First-principles data

With optB88-vdW, we obtain for RuB (space group P-6m2) a density of states within about 0.2 eV of the Fermi energy of 0.293 states/eV per atom and a mean magnitude of the group velocity on the Fermi surface of 6.361 10⁵ m/s.
With PBEsol, we obtain for Ga2AlBP4 (space group R3m, No. 160) (remark: without LO-TO splitting) a highest-frequency Γ mode without LO–TO splitting of 718 cm⁻¹.
With r²SCAN, we obtain for Mg2PtAg (space group P4/mmm, No. 123) a ΔHf of -0.56 eV/atom.
Calculations on RbScGeCl6 (space group P312) with GW (G₀W₀@PBE) yield a theoretical band gap of 5.81 eV.